Computed values

RPBE run on Pd3Si-terminated Fe2P-type Pd2Si(0001) / 7.4 O atoms per nm² / Pd3Si2-terminated Fe2P-type Pd2Si(0001) junction, layers listed bottom to top, parallel close-packed rows, the two electrodes aligned (remark: the same calculation in r2SCAN missed its lab check; an idealized interface; the parted faces rebuild; a lower structure may exist) finished: work of separation (at the weakest cut) = 1.30 J/m²